DFT results

With DFT (PBEsol), we obtain for CdTe2Zn (Pmc2_1) an enthalpy of formation of -0.38 eV atom⁻¹. Calculations on CsSeTeY (R3m) with DFT (PBEsol) yield an enthalpy of formation of -1.57 eV atom⁻¹. With OFR2, we obtain for Ir4La2Nb3Ta (C222) an enthalpy of formation of -0.61 eV atom⁻¹. With SevenNet-0 (machine-learned potential), we obtain for B2BaS5Sr (P1) an enthalpy of formation of -1.22 eV atom⁻¹. Calculations on GeInLa (P3m1) with r2SCAN meta-GGA yield an enthalpy of formation of -0.74 eV atom⁻¹. Calculations on GeSiSn (P3m1) with r2SCAN meta-GGA yield an enthalpy of formation of 0.10 eV atom⁻¹. With r2SCAN meta-GGA, we obtain for BeNaP (P-6m2) an enthalpy of formation of -0.57 eV atom⁻¹. Calculations on trigonal dilithium hexafluorozirconate with HSE06 hybrid DFT yield an enthalpy of formation of -3.58 eV atom⁻¹.